Computed values

When Y substituting for La in A-type lanthana (lowest-energy configuration for each charge state) is calculated with hybrid DFT (HSE06) (remark: not checked against measurements), the transition level ε(0/-) measured from the VBM is 5.14 eV, the pressure coefficient of the (0/-1) charge transition level with respect to the valence band edge is 24 meV/GPa and the shift per unit pressure of the (0/-1) trap depth measured from the conduction band edge, EC − ET is -19 meV/GPa.

We ran r2SCAN+rVV10 on In substitutional at the Ga site of freestanding single-layer GaSe (remark: such values missed their lab check) and found that its transition level ε(0/-) measured from the VBM is 2.94 eV, its transition level ε(0/-) measured down from the CBM is -0.35 eV and its (0/-1) transition level referenced to vacuum is -3.15 eV.

When vanadium substituting for Zn in indium gallium zinc oxide (ZnInGaO4) [R3m, No. 160] is calculated with DD-RSH-CAM (remark: less sure for a partly filled d or f shell; the host's gap may be too wide; this method missed its lab check), the transition level ε(3+/2+) measured from the VBM is 2.04 eV, the transition level ε(3+/2+) measured down from the CBM is 2.42 eV, the transition level ε(2+/+) measured from the VBM is 2.56 eV and the transition level ε(2+/+) measured down from the CBM is 1.91 eV.

We ran HISS on a Pt substitutional in silicon (Si) (spin magnetic moments of 1 and 0 μB in charge states +1 and 0, respectively) (remark: the spin is unsure; this method missed its lab check) and found that its transition level ε(+/0) measured from the VBM is 0.45 eV and its transition level ε(+/0) measured down from the CBM is 0.97 eV. As measured, Si (Fd-3m) has a defect level above the valence band of 0.32 eV (for Pt, donor) and a defect level below the conduction band of 0.85 eV (for Pt, donor, substitutional).

When Pd on Mg's site in MgO [Fm-3m] (in its lowest form at each charge) is calculated with DD-r2SCAN (remark: not checked against measurements), the transition level ε(0/-) measured from the VBM is 5.59 eV, the pressure coefficient of the (0/-1) charge transition level with respect to the valence band edge is 31 meV/GPa and the shift per unit pressure of the (0/-1) trap depth measured from the conduction band edge, EC − ET is 34 meV/GPa.

We ran r2SCAN+rVV10 on Si on an inner site of N in free-standing monolayer WSi2N4 (remark: the same atoms are lower as another defect; such values missed their lab check) and found that its transition level ε(0/-) measured from the VBM is 0.44 eV, its transition level ε(0/-) measured down from the CBM is 1.80 eV and its (0/-1) transition level referenced to vacuum is -4.77 eV.

When Ta substituting for Ge in cristobalite-like germanium diselenide [I-42d, No. 122] is calculated with DD-RSH-CAM (remark: spin-orbit coupling matters here, and is left out; less sure for a partly filled d or f shell; this method missed its lab check), the transition level ε(+/0) measured from the VBM is 1.25 eV, the transition level ε(+/0) measured down from the CBM is 1.62 eV, the transition level ε(0/2-) measured from the VBM is 2.04 eV and the transition level ε(0/2-) measured down from the CBM is 0.83 eV.

We ran DD-RSH-CAM on As substituting for Zr in zirconium silicate (ZrSiO4) [I41/amd, No. 141] (remark: this method missed its lab check) and found that its transition level ε(+/-) measured from the VBM is 2.81 eV and its transition level ε(+/-) measured down from the CBM is 5.17 eV.

When free-standing 2H-WS2 monolayer with Si at the S site is calculated with dielectric-dependent range-separated hybrid r2SCAN (remark: such values missed their lab check), the transition level ε(+/0) measured from the VBM is 0.20 eV, the transition level ε(+/0) measured down from the CBM is 2.73 eV, the (+1/0) transition level referenced to vacuum is -6.24 eV, the transition level ε(0/-) measured from the VBM is 1.16 eV, the transition level ε(0/-) measured down from the CBM is 1.77 eV and the (0/-1) transition level referenced to vacuum is -5.27 eV.

We ran r2SCAN with HSE06 band edges + a polaron self-interaction correction on W on C's site in 3C-SiC [F-43m] (remark: spin-orbit coupling matters here, and is left out; less sure for a partly filled d or f shell) and found that its transition level ε(2+/+) measured from the VBM is 1.23 eV and its transition level ε(2+/+) measured down from the CBM is 1.00 eV.

When As substituting for O in monoclinic hafnia [P21/c, No. 14] (at the O site with 4 Hf neighbors (average distance 2.20 Å), spin moment 0 μB in the +3 charge state and 1 μB in the +2 charge state, with the +2 charge state in a metastable structure) is calculated with DD-r2SCAN (remark: it has rearranged away from the named sites; one charge is never the lowest (negative U)), the transition level ε(3+/2+) measured from the VBM is 4.21 eV and the transition level ε(3+/2+) measured down from the CBM is 2.37 eV.

We ran hybrid DFT (HSE06) on vanadium on Pt's site in free-standing monolayer 1T-PtSe2 (remark: such values missed their lab check) and found that its transition level ε(+/0) measured from the VBM is -0.02 eV, its transition level ε(+/0) measured down from the CBM is 2.00 eV, its (+1/0) transition level referenced to vacuum is -6.16 eV, its transition level ε(0/-) measured from the VBM is 0.91 eV, its transition level ε(0/-) measured down from the CBM is 1.07 eV and its (0/-1) transition level referenced to vacuum is -5.22 eV.